Simulation summary

When trigonal Ti₂V₃MoN₆ (P3m1) (at 15 GPa) is calculated with GGA-PBE, the ΔV/V_0 is -4.383 %.

We ran r2SCAN meta-GGA on Ge2SeTe (P4/mmm) (at 0.5 GPa) and found that its ΔV/V_0 is -0.832 %.

When trigonal Sr₂PbMgNb₂O₉ (P-3m1) (at 20 GPa) is calculated with GGA-PBE, the ΔV/V_0 is -10.66 %.

We ran GGA-PBEsol on rhombohedral Ti₂TaNbCo₈ (R3m) (at 2.5 GPa) and found that its ΔV/V_0 is -0.977 %.

When tetragonal CaTi₂Pb₂ (P4/nmm) (at 8 GPa) is calculated with GGA-PBEsol, the ΔV/V_0 is -10.17 %.

We ran GGA-PBEsol on Co2PF (R-3m) (at 2 GPa) and found that its ΔV/V_0 is -1.130 %.

We ran GGA-PBE on tetragonal ordered InAs₀.₅Sb₀.₅ (P-4m2) (at 4.5 GPa) and found that its ΔV/V_0 is -8.364 %.

We ran GGA-PBE on Co2Cu (I4/mcm) (at 12 GPa) and found that its ΔV/V_0 is -6.176 %.